With r²SCAN+D3(BJ)-ATM, we obtain for BaAs$_2$B$_2$O$_7$ (R32) (remark: doubtful: it includes the strain energy of another functional's geometry) a formation energy of -2.31 eV atom⁻¹.